Calculated properties

At the DFT (r2SCAN) level, Ta3W intermetallic (space group Immm) (+5.4% shear strain between [100] and [010]) shows an average distance from each atom to its closest neighbor of 2.758 Å, a minimum distance from W to its nearest neighbors of 2.757 Å and a longest center-to-vertex distance in the W coordination polyhedron of 2.901 Å. According to DFT (PBEsol), the praseodymium gallium oxide PrGaO3 (space group Pm-3m) has a net magnetic moment μ of 0.40 μB per atom. According to optB88-vdW, the lanthanum gold oxide LaAuO2 (space group Pnnm) (+1.5% biaxial strain in the (010) plane) has an atomic volume of 17.5 Å³ per atom. At the hybrid DFT (HSE06) level, CoPtBr6 (space group C2/m) (spins alternating (110) planes) shows a largest atomic spin magnetic moment of 2.667 Bohr magnetons. According to HSE06+D3, Sb4As2TeS3 (space group Cm) (+1.6% uniaxial strain along [010]) has a calculated VBM–CBM gap of 0.60 eV. According to optB86b-vdW, SiMnSe4 (space group C2/m) (+1% biaxial strain in the (100) plane, other dimensions held) has a net magnetic moment μ of 0.47 μB per atom. According to hybrid DFT (HSE06), La4PSe3 (space group I4/mmm) (+2.25% biaxial strain in the (001) plane, other dimensions held) has a calculated VBM–CBM gap of 0.00 eV. According to DFT (PBEsol), the calcium tin sulfide CaSnS3 (space group Cmcm) (on the lattice of SrSnS3) has a θD from the mean sound velocity of 307.9 K. According to rSCAN, WAs2 (space group Cmc21) (-1.5% uniaxial strain along [001], other dimensions held) has a calculated VBM–CBM gap of 0.00 eV. At the DFT (r2SCAN) level, ordered SnS0.5Se0.5 (space group P4/mmm) shows an atomic volume of 25.9 Å³ per atom. According to DFT (r2SCAN), Ga6PAs5 (space group C2) (+2% uniaxial strain along [100]) has a calculated VBM–CBM gap of 1.04 eV. At the DFT (PBEsol) level, TiWCSi (space group R3m) shows an atomic volume of 12.8 Å³ per atom.